r2SCAN with HSE06 band edges predicts that Cl on O's site in CaSnO3 (R-3) (remark: further charges may be stable) has a number of unpaired electrons (q = +1) of 0.00 and a number of unpaired electrons (q = 0) of 1.